{"compound": "CuGaO4Pd", "space_group": "Imma", "system": "V_Ga (q = 0), 28-atom cell", "method": "PBEsol0", "remark": "doubtful: the k-mesh, or the interpolation on it, may be too coarse", "computed largest energy gap near the Fermi level [eV]": 1.171, "computed energy gap between occupied and unoccupied states [eV]": 0.853}
{"compound": "Cs4IrO4", "space_group": "C2/m", "method": "HSE06", "computed bandgap energy [eV]": 2.08}
{"compound": "GaHf2N", "space_group": "R3m", "system": "Ga_Hf (q = 0) (site 1 of 2), 28-atom cell", "method": "vdW-DF2", "DOS near EF (about ±0.4 eV) [states/eV per atom]": 0.355}
{"compound": "L12 AuCu3", "system": "Pd_Au, 1 in 8", "method": "HISS", "DOS near EF (about ±0.4 eV) [states/eV per atom]": 0.196}